mBEEF predicts that Au2CaGeS2Se2 [No. 18] has a calculated E_gap of 1.59 eV.
PBEsol predicts that PbTl2Se2O8 [R-3m] has an average electron effective mass of 0.60 m_e.
Experimentally, As2GeZn (chalcopyrite, I-42d) has a density of 5.32 g/cm³. PBEsol predicts that As2GeZn [No. 115] has an a-axis length of 3.983 Å, a lattice constant c of 5.659 Å, a D_calc of 5.323 g/cm³ and an average distance from each atom to its closest neighbor of 2.429 Å.
PBEsol predicts that AgBaCrTe3 [No. 11] (spin-polarized, FM) (remark: without LO-TO splitting) has a highest Γ-point phonon frequency of 219 cm-1.
AM05 gives BrFN2Sr4 [No. 166] (remark: doubtful) a hole effective mass m_h* harmonically averaged over directions of 4.551 m_e.
PET-OMat-S (machine-learned potential) predicts that Co3NbW [No. 9] has a V/N of 13.1 A^3/atom.
PBE0 predicts that okayamalite (B2Ca2O7Si) has a calculated E_gap of 8.43 eV.
M08-HX predicts that ILi4N [No. 129] has a calculated E_gap of 3.27 eV.
MACE-MPA-0 (machine-learned potential) gives Al4InMn5 [No. 123] (remark: without LO-TO splitting) a highest Γ-point phonon frequency of 283 cm-1.
PET-OMat-S (machine-learned potential) gives MoSnV2 [No. 40] (+1.5% isotropic strain within the (010) plane) a V/N of 15.9 A^3/atom.
In experiments on unstrained TiO2 (phase not stated), the band gap is 3.0 eV (298 K). r²SCAN predicts that baddeleyite-type TiO2 [P21/c] (+3% uniaxial strain along [010]) has a calculated E_gap of 2.50 eV.
HSE06 gives B3 BeSe (-3% biaxial strain in (111), no Poisson relaxation) an average electron effective mass of 0.32 m_e.
LDA gives CrNiCo4Al2 [R-3m] a net magnetic moment μ of 0.62 Bohr magnetons per atom.
EAM (force field) predicts that Mo7Ta [No. 71] has a polycrystalline shear modulus in the Voigt-Reuss-Hill approximation of 115.9 GPa, a Young's modulus E in the Hill approximation of 302.0 GPa, a Hill-averaged Poisson ratio of 0.303, a polycrystalline longitudinal sound velocity of 6.062 km s⁻¹, an isotropic aggregate V_S of 3.223 km s⁻¹ and an elastic Debye temperature θ_D of 426.7 K.
PET-OMat-S (machine-learned potential) predicts that CoMn2Pt [No. 119] has a bulk elastic modulus of 154 GPa.
LDA gives FePdRh [No. 129] an average DOS within approximately ±0.2 eV of the Fermi level of 1.154 states/eV per atom, a DOS spin polarization near E_F of 5.10 %, a highest spin moment of any atom of 2.584 μ_B, a magnetocrystalline anisotropy per atom (positive favours an easy axis over an easy plane) of 0.030 meV atom⁻¹, a magnetocrystalline anisotropy constant K (K > 0 for an easy axis) of 0.358 MJ/m³ and an orbital moment m_orb of the most strongly magnetic element of 0.082 μ_B.
PBEsol gives Pt7LiCu4 [Pmm2] a V/N of 13.7 A^3/atom.
r²SCAN gives Hg2Te7Zn5 [No. 119] a V/N of 30.4 A^3/atom.
PBEsol predicts that F3KPd [No. 221] has an average DOS within approximately ±0.2 eV of the Fermi level of 0.259 states/eV per atom.
LDA+U gives HgPb2Se2Te [No. 8] a V/N of 28.5 A^3/atom.
r²SCAN gives BiOSbZn [No. 129] an average DOS within approximately ±0.2 eV of the Fermi level of 0.169 states/eV per atom.
MS-PBEl gives W2MoO6 [P-31m] an average DOS within approximately ±0.2 eV of the Fermi level of 0.420 states/eV per atom.
MACE-MPA-0 (machine-learned potential) predicts that Al4DyNb2 [No. 139] has a formation energy per atom of -0.43 eV atom⁻¹.
PBEsol gives BiCa2InS5 [No. 36] (at 6 GPa) an average electron effective mass of 0.27 m_e.
PET-OMat-S (machine-learned potential) gives Al2NbNi2Pt3 [No. 156] a formation energy per atom of -0.59 eV atom⁻¹.
r2SCAN-L predicts that Ir2MnTa [No. 47] (+1.5% isotropic strain within the (001) plane) (remark: not the ground state) has an average DOS within approximately ±0.4 eV of the Fermi level of 0.747 states/eV per atom.
LDA predicts that MoSi2-type Ti2Pd [I4/mmm] has an average DOS within approximately ±0.2 eV of the Fermi level of 0.657 states/eV per atom and a Fermi velocity averaged over the Fermi surface of 4.041 10⁵ m/s.
r²SCAN predicts that AlHgZr2 [No. 123] has a calculated E_gap of 0.00 eV.
HSE06 gives CRuZr6 [No. 2] (with the lattice vectors of Zr6RuO) a calculated E_gap of 0.00 eV.
r²SCAN gives HfSe4Ta2 [No. 12] a calculated E_gap of 0.00 eV.
r2SCAN+rVV10 predicts that AlHf2MgNi4 [No. 164] (+1% isotropic strain within the (10-10) plane) has an average DOS within approximately ±0.2 eV of the Fermi level of 0.591 states/eV per atom.
HSE06+D3(BJ) gives C6H18N8O6Se2 [No. 2] a calculated minimum direct band gap of 3.810 eV.